First-principles data

PET-OMat-S (machine-learned potential) predicts that Pt4Co3Fe2 (C2/m) has a polycrystalline shear modulus in the Voigt-Reuss-Hill approximation of 123.8 GPa, an E_Hill of 301.6 GPa and a Poisson's ratio from the Hill-averaged bulk and shear moduli of 0.218. PET-OMat-S (machine-learned potential) predicts that Bi3Cu4Sr4Sb (Imm2) has a polycrystalline shear modulus in the Voigt-Reuss-Hill approximation of 27.82 GPa, an E_Hill of 68.21 GPa, a maximum zone-centre vibrational frequency of the computational cell of 161.9 1/cm, an enthalpy of mixing ΔH_mix from the P63/mmc end members SrCuBi and SrCuSb of 2.878 meV per atom, a Poisson's ratio from the Hill-averaged bulk and shear moduli of 0.226 and an aggregate compressional wave velocity V_P of 3.413 km s⁻¹. MACE-MPA-0 (machine-learned potential) predicts that SnSi8C (Cm) has a polycrystalline shear modulus in the Voigt-Reuss-Hill approximation of 36.22 GPa, an E_Hill of 92.68 GPa, a Poisson's ratio from the Hill-averaged bulk and shear moduli of 0.279, a Vickers hardness predicted by an empirical model of 5.470 GPa, an aggregate compressional wave velocity V_P of 6.256 km s⁻¹ and a shear sound speed (polycrystalline) of 3.462 km s⁻¹. PET-OMAD-S (machine-learned potential) predicts that ordered Ta1.5Nb1.5Pt (R32) has a polycrystalline shear modulus in the Voigt-Reuss-Hill approximation of 86.58 GPa, an E_Hill of 228.6 GPa, an elastic stiffness c11 of 320.6 GPa, an elastic stiffness c12 of 146.9 GPa, an elastic stiffness c13 of 167.2 GPa and an elastic stiffness c33 of 301.4 GPa.